DFT results

CoPdSi (F-43m), on the lattice of IrPdSi; SCAN; magnetic moment 0.1 Bohr magnetons per atom
MgTiFe4 (No. 216); GGA-PBEsol (remark: doubtful); magnetic moment 0.9 Bohr magnetons per atom
MnIr3 (No. 10); PBEsol+SOC; magnetic moment 0.0 Bohr magnetons per atom
IrNi4 (No. 87); GGA-PBEsol; magnetic moment 0.3 Bohr magnetons per atom
BaCu3O4 (Cmmm), +1% biaxial strain in the (010) plane; GGA-PBEsol; magnetic moment 0.1 Bohr magnetons per atom
Li3CrMo2O6 (No. 12); GGA-PBEsol (remark: not the ground state); magnetic moment 0.1 Bohr magnetons per atom
TiIrCoAl (F-43m), at 12 GPa; WC; magnetic moment 0.2 Bohr magnetons per atom
Co7In (No. 225); TM; magnetic moment 1.4 Bohr magnetons per atom